a-HfO2 on a-In2O3, added F atom (bonded to 3 In at 2.30 to 2.35 Å; 3.3 Å into the amorphous In2O3 from the interface) at an O vacancy with added 2 F (charge 0; 5.5 Å into the amorphous In2O3 from the interface) in a stack by HSE (remark: one small model of the interface; includes a wider rearrangement of the stack) => q_IAO(F) in the ground state -0.54 e
α-Al2O3 in R-3c, C on Al's site next to Hf on Al's site, charge +1, spin 1/2, about C3 symmetry, nucleus: O with 1 C at 1.39 Å and 3 Al at 1.96 to 2.21 Å, 1.39 Å from the atom with the most spin, mean of 3 alike by r²SCAN on HSE06 geometries (remark: this charge is never the stable one; in a test radical the isotropic part was over 25% off the all-electron value) => isotropic hyperfine parameter a for ¹⁷O -42.9 MHz, ¹⁷O anisotropic hfi parameter (A∥ − a)/2 -12.6 MHz
a-InGaZnO4 with OH coverage of 6.9 nm⁻², O atom (in C8H19N2OW; bonded to H and W; accepting an H bond from O) of the adsorbed product of the step O-W(NtBu)2(NMe2)* + H2O → O-W(NtBu)2(OH)* + HNMe2 (earlier: W(NtBu)2(NMe2)2 binds at O-H and loses NMe2 as HNMe2), coverage = 0.86/nm2 by HSE06 ΔSCF on r²SCAN+rVV10 geometries (remark: not checked against measurements; one small patch, and a learned potential made the glass; the surface is metastable, as it has a lower form; the product may have lower forms) => E_B(O 1s) − E_B(O 1s of O bonded to 2 H in gas-phase H2O) -3.29 eV
titanium trialuminide in No. 139, (001) surface plane, D0₂₂, asymmetric 17.1 Å slab, relaxed in (1×1), interplanar gap at the cut 2.14 Å, Al and mixed Ti–Al faces, on the Al face the Al 2.10 Å beneath the outermost atom by r²SCAN (remark: r2SCAN probably overstates the clean faces' magnetism) => on-site magnetic moment m 0.00 μ_B